DFT results

According to hybrid DFT (HSE06), a single Br atom adsorbed on a suspended 2H-MoSe₂ monolayer (remark: such sites, shapes and spins missed their lab check) has a total magnetic moment (spin only) in charge state +1 of 0.0 Bohr magnetons, a distance from Br to the nearest Se atom, charge state q = +1 of 2.32 Å, a z(Br) − z(outer atomic plane), charge state q = +1 of 2.16 Å, a Bader charge on Br (q = +1) of -0.12 e, a total magnetic moment (spin only) in charge state 0 of 1 Bohr magnetons and a distance from Br to the nearest Se atom, charge state q = 0 of 2.72 Å.
According to hybrid DFT (HSE06), an As vacancy near the interface of pseudomorphic In0.5Al0.5As on In0.5Ga0.5As(001) (5.1 Å into the In0.5Al0.5As from interface 1, at a site bonded to 2 Al + 2 In) (remark: one site in one model; the defect moves or rebonds away from this site) has a net spin magnetic moment in charge state -3 of 0.00 Bohr magnetons and a d_min(Al-In) across the vacancy, q = -3 of 2.67 Å.
According to hybrid DFT (HSE06), near-interface H interstitial in the o-HfO₂(100)/a-SiO₂ stack (at a depth of 4.0 Å inside orthorhombic HfO₂ measured from interface 2, with 1 O bond(s) in the +1 charge state and 3 Hf bond(s) in the -1 charge state) (remark: one site in one model; the H stays a proton, with its electrons on the stack's own atoms) has a net spin magnetic moment in charge state 0 of 1 Bohr magnetons, a distance from the H atom to its nearest bonded neighbor, O, in the 0 charge state of 0.968 Å, an intrinsic atomic orbital charge, H atom, q = 0 of 0.35 e and a peak single-atom spin from Hirshfeld population analysis, on Hf, in the 0 charge state of 0.33 Bohr magnetons.
According to hybrid DFT (HSE06), a Ga vacancy near the interface of Al2SiO5 on GaN(0001) (1.5 Å into the GaN from interface 2, the N face, (000-1), of GaN against Al2SiO5, at a site bonded to 4 N) (remark: one site in one model) has a net spin magnetic moment in charge state -1 of 2 Bohr magnetons, a d_min(N–N) across the vacancy, q = -1 of 3.39 Å and a peak single-atom spin from Hirshfeld population analysis, on N, in the -1 charge state of 0.78 Bohr magnetons.
According to hybrid DFT (HSE06), interstitial O near the interface of amorphous Al2O3 on amorphous In3GaZn2O8 (7.3 Å into the amorphous In3GaZn2O8 from interface 2, bonded to 1 In + 1 O + 1 Zn at charge +2, bonded to 2 In + 2 Zn at charge -2) (remark: one site in one model) has a net spin magnetic moment in charge state -1 of 1 Bohr magnetons, a distance from the O atom to its nearest bonded neighbor, Zn, in the -1 charge state of 1.910 Å, an intrinsic atomic orbital charge, O atom, q = -1 of -1.08 e and a peak single-atom spin from Hirshfeld population analysis, on O, in the -1 charge state of 0.81 Bohr magnetons.
According to hybrid DFT (HSE06), an Mg atom on the Ga site of a Ga dangling bond backed by three N, near the interface of Si₃N₄ on the polar faces of GaN (Ga-face GaN(0001)/Si₃N₄, interface no. 1, 0.6 Å on the GaN side) (remark: one site in one model) has a net spin magnetic moment in charge state -1 of 1 Bohr magnetons, a distance from the Mg atom to its nearest bonded neighbor, N, in the -1 charge state of 2.037 Å, an intrinsic atomic orbital charge, Mg atom, q = -1 of 1.57 e and a peak single-atom spin from Hirshfeld population analysis, on Si, in the -1 charge state of 0.38 Bohr magnetons.
At the hybrid DFT (HSE06) level, V_As near the Al₂O₃/In₀.₅Ga₀.₅As(110) interface (distance into In₀.₅Ga₀.₅As from interface 2 of 9.1 Å, interface 2 being the lower (110) face of In₀.₅Ga₀.₅As against Al₂O₃, neighbours 2 Ga + 2 In) (remark: one site in one model) shows a net spin magnetic moment in charge state +2 of 1 Bohr magnetons, a d_min(In–In) across the vacancy, q = +2 of 4.04 Å and a peak single-atom spin from Hirshfeld population analysis, on In, in the +2 charge state of 0.25 Bohr magnetons.
According to hybrid DFT (HSE06), the Si dangling bond backed by Si_2O, with added NH₂, in the interface region of Al₂O₃ on a Si(001) substrate (0.6 Å deep in Si, interface 2, bottom Si(001)/Al₂O₃ interface) (remark: one site in one model; the passivant also bonds to other atoms) has a net spin magnetic moment in charge state 0 of 0.00 Bohr magnetons.
According to hybrid DFT (HSE06), Zn on Si's site near the interface of amorphous SiO2 on amorphous InGaZnO4 (model 2) (1.9 Å into the amorphous SiO2 from interface 2, at a site bonded to 4 O) (remark: one site in one model) has a net spin magnetic moment in charge state -1 of 1 Bohr magnetons, a distance from the Zn atom to its nearest bonded neighbor, O, in the -1 charge state of 1.887 Å, an intrinsic atomic orbital charge, Zn atom, q = -1 of 1.54 e and a peak single-atom spin from Hirshfeld population analysis, on O, in the -1 charge state of 0.56 Bohr magnetons.
According to HSE06-D3(BJ) on r2SCAN+rVV10 geometries, one Cl atom on free-standing monolayer 1H-MoS₂ with a double S vacancy spanning both faces at minimum separation (at the penetration transition state) (remark: bonds of the sheet break open) has a total magnetic moment of 1 Bohr magnetons, a largest absolute site moment pointing against the main moment, in its PAW sphere of 0.99 Bohr magnetons, a largest local magnetic moment (magnitude, within the PAW sphere) of 1.05 Bohr magnetons and a calculated E_LUMO − E_HOMO at Γ (79 sheet atoms per periodic cell) of 1.36 eV.
According to hybrid DFT (HSE06), an H interstitial near where pseudomorphic Al₀.₅Ga₀.₅N meets the (0001) face of GaN (0.1 Å into the Al0.5Ga0.5N from interface 2, the N face, (000-1), of GaN against Al0.5Ga0.5N, bonded to 1 Ga + 1 N at charge +1, bonded to 2 Al + 1 Ga at charge -1) (remark: one site in one model) has a net spin magnetic moment in charge state 0 of 1 Bohr magnetons, an intrinsic atomic orbital charge, H atom, q = 0 of 0.04 e and a peak single-atom spin from Hirshfeld population analysis, on H, in the 0 charge state of 0.35 Bohr magnetons.
According to RPBE-D3(0) on r2SCAN+rVV10 geometries, one Br atom on free-standing monolayer h-BN with a four-atom hole (one N and its three neighbours) whose 6 rim atoms each carry one H (at the transition state for passing through) has a total magnetic moment of 1 Bohr magnetons.
At the hybrid DFT (HSE06) level, vacant O site near the junction of GeO₂ with the (001) surface of Ge (interface 1, depth 4.8 Å into a-GeO₂, 2 germanium neighbors) (remark: one site in one model) shows a net spin magnetic moment in charge state -1 of 1 Bohr magnetons, a d_min(Ge–Ge) across the vacancy, q = -1 of 2.79 Å and a peak single-atom spin from Hirshfeld population analysis, on Ge, in the -1 charge state of 0.33 Bohr magnetons.
At the hybrid DFT (HSE06) level, a missing Si atom close to the Si₄O₅N₂/Si(001) heterointerface (Δz = 7.7 Å into Si from interface 1, site with coordination 4 (all Si)) (remark: one site in one model) shows a net spin magnetic moment in charge state +1 of 1 Bohr magnetons, a d_min(Si–Si) across the vacancy, q = +1 of 2.84 Å and a peak single-atom spin from Hirshfeld population analysis, on Si, in the +1 charge state of 0.47 Bohr magnetons.
At the hybrid DFT (HSE06) level, interstitial O near the interface of amorphous Al2O3 on amorphous InGaZnO4 (0.5 Å into the amorphous InGaZnO4 from interface 2, bonded to 1 O + 1 Zn at charge +2, bonded to 1 Al + 2 In + 1 Zn at charge -2) (remark: one site in one model; its depth differs with its charge) shows a net spin magnetic moment in charge state -1 of 1 Bohr magnetons, a distance from the O atom to its nearest bonded neighbor, Al, in the -1 charge state of 1.861 Å, an intrinsic atomic orbital charge, O atom, q = -1 of -0.59 e and a peak single-atom spin from Hirshfeld population analysis, on O, in the -1 charge state of 0.66 Bohr magnetons.
According to RPBE-D3(0) on r2SCAN+rVV10 geometries, one Br atom on free-standing graphene with a four-atom hole (one C and its three neighbours) whose 6 rim atoms each carry one H (at the penetration transition state) has a total magnetic moment of 1 Bohr magnetons.
At the hybrid DFT (HSE06) level, an O vacancy with added N near the interface of amorphous Al2O3 on β-Ga2O3(-201) (0.7 Å into the amorphous Al2O3 from interface 2) (remark: one site in one model) shows a net spin magnetic moment in charge state -1 of 0.00 Bohr magnetons, a distance from the N atom to its nearest bonded neighbor, Al, in the -1 charge state of 1.899 Å and an intrinsic atomic orbital charge, N atom, q = -1 of -1.01 e.
At the hybrid DFT (HSE06) level, Al-site Zn near the a-Al₂O₃/a-InGaZn₄O₇ interface (interface 2, depth 0.1 Å into a-Al₂O₃, 4 oxygen neighbors) (remark: one site in one model) shows a net spin magnetic moment in charge state -1 of 0.00 Bohr magnetons, a distance from the Zn atom to its nearest bonded neighbor, O, in the -1 charge state of 1.857 Å and an intrinsic atomic orbital charge, Zn atom, q = -1 of 1.52 e.
At the hybrid DFT (HSE06) level, a regular C-C bond with an additional N near the polar 4H-SiC/SiO₂ interface (model 4) (d = 1.1 Å into 4H-SiC, interface 1: SiO₂/Si-face 4H-SiC(0001)) (remark: one site in one model; the passivant doesn't stay bonded at the defect; the defect moves or rebonds away from this site) shows a net spin magnetic moment in charge state 0 of 1 Bohr magnetons, a distance from the N atom to its nearest bonded neighbor, Si, in the 0 charge state of 1.741 Å, an intrinsic atomic orbital charge, N atom, q = 0 of -1.08 e and a peak single-atom spin from Hirshfeld population analysis, on C, in the 0 charge state of 0.61 Bohr magnetons.
According to hybrid DFT (HSE06), interstitial O in the near-interface region of the Al₂O₃/GaN(0001) system (0.2 Å into the amorphous Al2O3 from interface 2, the N face, (000-1), of GaN against Al2O3, bonded to 3 Al at charge 0, bonded to 4 Al at charge -2) (remark: one site in one model; its depth differs with its charge) has a net spin magnetic moment in charge state -2 of 0.00 Bohr magnetons, a distance from the O atom to its nearest bonded neighbor, Al, in the -2 charge state of 1.940 Å and an intrinsic atomic orbital charge, O atom, q = -2 of -0.88 e.
At the hybrid DFT (HSE06) level, an N vacancy near the interface of SiO2 on Si3N4 (model 2) (interface 2, depth 2.2 Å into a-Si₃N₄, 3 silicon neighbors) (remark: one site in one model) shows a net spin magnetic moment in charge state +3 of 0.00 Bohr magnetons and a d_min(Si–Si) across the vacancy, q = +3 of 3.31 Å.
According to hybrid DFT (HSE06), an O vacancy complexed with NH near the a-SiO₂/β-Ga₂O₃(-201) heterointerface (1.0 Å deep, β-Ga₂O₃ side of interface 1) (remark: one site in one model; the passivant doesn't stay bonded at the defect) has a net spin magnetic moment in charge state +1 of 1 Bohr magnetons and a peak single-atom spin from Hirshfeld population analysis, on N, in the +1 charge state of 0.73 Bohr magnetons.
At the hybrid DFT (HSE06) level, V_O–N complex near the a-HfO₂/a-InGa₃Zn₂O₈ interface (d_int = 0.1 Å (in a-HfO₂, from interface #2)) (remark: one site in one model; the passivant doesn't stay bonded at the defect; its depth differs with its charge) shows a net spin magnetic moment in charge state +5 of 0.00 Bohr magnetons, a distance from the N atom to its nearest bonded neighbor, O, in the +5 charge state of 1.217 Å and an intrinsic atomic orbital charge, N atom, q = +5 of 0.29 e.
According to hybrid DFT (HSE06), the V_O + 2F defect close to the orthorhombic Hf₀.₅Zr₀.₅O₂(100)/amorphous Al₂O₃ interface (d_int = 0.0 Å (in a-Al₂O₃, from interface #1)) (remark: one site in one model) has a net spin magnetic moment in charge state -1 of 1 Bohr magnetons and a peak single-atom spin from Hirshfeld population analysis, on Zr, in the -1 charge state of 0.33 Bohr magnetons.
At the hybrid DFT (HSE06) level, Al substituting for Si near the Si₃N₄/Al₀.₂₅Ga₀.₇₅N interfaces on both polar faces (Al₀.₂₅Ga₀.₇₅N(0001) metal face/a-Si₃N₄ interface 1, 2.6 Å into the Si₃N₄, at a site bonded to 4 N) (remark: one site in one model; the defect moves or rebonds away from this site) shows a net spin magnetic moment in charge state -1 of 0.00 Bohr magnetons, a distance from the Al atom to its nearest bonded neighbor, N, in the -1 charge state of 1.737 Å and an intrinsic atomic orbital charge, Al atom, q = -1 of 1.11 e.
According to rev-vdW-DF2 on r2SCAN+rVV10 geometries, one B atom on free-standing monolayer 1H-MoS₂ with a double S vacancy spanning both faces at minimum separation (at its landing site) has a total magnetic moment of 1 Bohr magnetons.
At the hybrid DFT (HSE06) level, atomic tungsten adsorbed on suspended monolayer 2H-WS₂ subjected to 4% equibiaxial tension (remark: the same atoms are lower as another defect; such sites, shapes and spins missed their lab check) shows a total magnetic moment (spin only) in charge state +1 of 1 Bohr magnetons, a total magnetic moment (spin only) in charge state 0 of 0.0 Bohr magnetons and a total magnetic moment (spin only) in charge state -1 of 1 Bohr magnetons.
At the hybrid DFT (HSE06) level, an O vacancy with added F near the interface of amorphous HfO2 on amorphous Al2O3 (1.9 Å into the amorphous Al2O3 from interface 1) (remark: one site in one model) shows a net spin magnetic moment in charge state +1 of 0.00 Bohr magnetons, a distance from the F atom to its nearest bonded neighbor, Al, in the +1 charge state of 1.750 Å and an intrinsic atomic orbital charge, F atom, q = +1 of -0.48 e.